surface reaction AlH(CH3)F* → Al(CH3)F* + H* on the Al-terminated γ-TiAl(110) surface by rev-vdW-DF2 -> dTS(Al-H), breaking bond 1.95 angstrom, magnitude of the imaginary frequency at the transition state in the rigid-slab approximation 32 cm-1, total net Bader charge of the adsorbed species in the TS geometry -1.10 e, zero-point energy correction to the forward activation energy -0.03 eV
the reaction AlH2F* → AlHF* + H* on Al/Rh-terminated RhAl(110) by rev-vdW-DF2 -> dTS(Al-H), breaking bond 2.39 angstrom, magnitude of the imaginary frequency at the transition state in the rigid-slab approximation 309 cm-1, total net Bader charge of the adsorbed species in the TS geometry 0.69 e, zero-point energy correction to the forward activation energy -0.03 eV
the reaction AlH(acac)* → Al(acac)* + H* on Al-terminated RuAl(100), acac: acetylacetonate by rev-vdW-DF2 -> dTS(Al-H), breaking bond 4.08 angstrom, magnitude of the imaginary frequency at the transition state in the rigid-slab approximation 156 cm-1, total net Bader charge of the adsorbed species in the TS geometry -2.45 e, zero-point energy correction to the forward activation energy -0.10 eV
Al–H bond scission in AlH* to give Al* and H* on Al-terminated Al3Ta(110) by rev-vdW-DF2 -> dTS(Al-H), breaking bond 2.36 angstrom, magnitude of the imaginary frequency at the transition state in the rigid-slab approximation 254 cm-1, total net Bader charge of the adsorbed species in the TS geometry -0.55 e, zero-point energy correction to the forward activation energy -0.03 eV
reaction AlH(EtCp)* → Al(EtCp)* + H* on Al/Co-terminated CoAl(110) by rev-vdW-DF2 -> dTS(Al-H), breaking bond 2.34 angstrom, magnitude of the imaginary frequency at the transition state in the rigid-slab approximation 303 cm-1, total net Bader charge of the adsorbed species in the TS geometry -0.36 e, zero-point energy correction to the forward activation energy -0.03 eV
surface reaction AlH(CH3)2Cl* + Cu* → Al(CH3)2Cl* + CuH* on the Al-terminated (001) surface of θ-CuAl2 by rev-vdW-DF2 -> dTS(Al-H), breaking bond 2.93 angstrom, H-Cu separation at the saddle point for the nascent bond 2.28 angstrom, magnitude of the imaginary frequency at the transition state in the rigid-slab approximation 489 cm-1, total net Bader charge of the adsorbed species in the TS geometry -2.00 e, zero-point energy correction to the forward activation energy -0.06 eV